| compound | case | functional | remark | q(EF = E_VBM), a-InGaZnO₄ [e] | stable charge state at the CBM of amorphous InGaZnO₄ [e] |
|---|---|---|---|---|---|
| vacant O site with 2 of the surrounding O atoms replaced by 2 N near the SiO₂/InGaZnO₄ interface (both amorphous, model 2) | within non-crystalline InGaZnO₄, 2.3 Å from interface no. 1 | TASK | one site in one model; shallow levels aren't counted; a nearby site is lower; a lower state of another sort isn't counted; the defect moves or rebonds away from this site; includes a wider rearrangement of the stack; its depth differs with its charge | 4 | 0.00 |